Calculations on rhombohedral GaScIn2N4 (space group #160) with DFT (PBEsol) yield a lowest zone-center optical phonon frequency (negative if imaginary) of 90.95 cm-1, an average lattice thermal conductivity at 300 K of 3.908 W/(m K), a lattice thermal conductivity perpendicular to the c axis at 300 K of 4.375 W/(m K) and an orientation-averaged phonon thermal conductivity at 300 K for isotopically pure material of 3.914 W/(m K).
Calculations on orthorhombic NiCoRuW (space group #47) with DFT (PBEsol) yield a lowest zone-center optical phonon frequency (negative if imaginary) of 128.6 cm-1.